Simulation summary

Compound, Space group, System, Functional, Theoretical band gap Eg [eV]
SnGeSSe (100) surface, "Pmmn, No. 59", 4.0 Å thick layer, HSE06 hybrid DFT, 1.67